| formula | space group | system | method | remark | result | lab value |
|---|---|---|---|---|---|---|
| HgRhF6 | R-3 | - | HSE06 hybrid DFT | - | calculated energy gap between occupied and unoccupied states 2.050 eV; maximum atom-resolved spin moment 0.693 μB | - |
| 4H-zinc sulphide | - | antimony on the sulfur site (site 2 of 2), 1 in 16 | r2SCAN meta-GGA | - | a 3.826 angstrom; cell length c 12.66 angstrom; doped-site bond distance d_avg, averaged over the 4 nearest neighbours 2.539 angstrom; lattice volume change on a per-atom basis 2.516 % | - |
| LaRu2Sb2 | I4/mmm | (101) slab, 8.2 Å film | DFT (PBEsol) | - | surface formation energy 1.40 J/m^2 | - |
| AlB2-type uranium diboride | - | niobium on the uranium site, 1 in 12 | DFT (PBEsol) | - | density of electronic states g(E) within roughly 0.4 eV on either side of the Fermi level 0.899 states/eV per atom | - |
| Ta3V7Ge6 | P-62m | neutral vanadium monovacancy (8-fold site), 32-atom cell | DFT (PBEsol) | - | density of electronic states g(E) within roughly 0.4 eV on either side of the Fermi level 0.770 states/eV per atom | - |
| MgZn3O4 | Cmmm | neutral Zn-on-Mg antisite, 32-atom cell, from the pure elements | SevenNet-l3i5 (machine-learned potential) | - | E_f 2.82 eV | - |
| Mg2TaN3 | C2/c | (110) slab, 9.9 Å film | HSEsol | - | calculated electronic band gap 2.97 eV | - |
| InGa4As5 | Cm | (010) slab, 4.1 Å film | HSE12s | - | calculated electronic band gap 2.23 eV | Ga0.8In0.2As (alloy, F-43m): band gap 1.13 eV (film, 300 K, direct; epitaxial single crystal on (100) GaAs, n = 1e17-1e18 cm-3, electroreflectance) |
| V2ZnN | R-3m | neutral N vacancy, 28-atom cell | OFR2 | - | density of electronic states g(E) within roughly 0.4 eV on either side of the Fermi level 0.664 states/eV per atom | - |
| nickel aluminate (NiAl2O4) | I41/amd | bismuth on the nickel site, 1 in 4 | DFT (PBEsol) | - | density of electronic states g(E) within roughly 0.4 eV on either side of the Fermi level 0.296 states/eV per atom; electron spin polarization in an energy window around EF -99.67 %; M_tot per cell 5 μB; maximum atom-resolved spin moment 1.432 μB | - |
| Mg2Zn5O7 | Imm2 | copper on the zinc site (site 1 of 3), 1 in 10 | HSE06 hybrid DFT | doubtful: it includes the strain energy of another functional's geometry | energy of substitution 2.30 eV | - |
| Sn2Si5 | C2/m | (001) slab, 9.2 Å film, hydrogen-capped | HISS | - | calculated lowest direct band-gap energy E_dir 1.690 eV | - |
| CsAg3Br6 | P1 | neutral silver monovacancy (6-fold site), 30-atom cell | r2SCAN meta-GGA | - | avg. 1NN radial relaxation around the defect (+ outward, − inward) 0.006 angstrom; largest displacement of a host atom 0.636 angstrom | - |
| Nb5Mo4Ru | P4/mmm | (110) slab, 9.0 Å film | DFT (PBEsol) | - | electron work function 4.55 eV | - |
| SrRhGa | P4/nmm | (100) surface, 4.4 Å film | PET-MAD-S 1.6 (machine-learned potential) | - | surface formation energy 0.97 J/m^2 | - |
| yttrium fluoroselenide (YSeF) | P63/mmc | (11-20) slab, 9.9 Å film | vdW-DF2 | doubtful: it includes the strain energy of another functional's geometry | surface formation energy 0.73 J/m^2 | - |